Simulation summary

Calculations on a vacuum-separated Hf0.5Zr0.5O2 (100) slab containing 6 cation planes and constructed from the non-centrosymmetric orthorhombic structure (space group Pca2_1) (polar axis c, Hf and Zr in alternate planes, 1×2 cell, bare, doped with 2 La for Hf and 1 O vacancy per 51 Å² cell, dopants in the second cation layer at the face with the lower vacuum level before doping) with LDA on r²SCAN+rVV10 geometries (remark: not checked against measurements) yield a solution energy (taking up hexagonal La2O3 and giving off monoclinic HfO2) of 0.575 eV per La and a change on doping in the vacuum-level step (face with the higher vacuum level before doping minus face with the lower vacuum level before doping) of 0.82 eV. Calculations on a t-HfO2 (101) slab in vacuum (P42/nmc, 6 cation layers) (indexed on a 3.6 × 3.6 × 5.2 Å cell, bare, doped with 1 La for Hf and 1 interstitial H per 45 Å² cell, dopants in the middle layers) with LDA on r²SCAN+rVV10 geometries (remark: not checked against measurements; the doped film is only metastable) yield a solution energy (taking up hexagonal La2O3 and H2O and giving off monoclinic HfO2) of 0.283 eV per La and a magnitude of the change on doping in the vacuum-level step of 0.18 eV.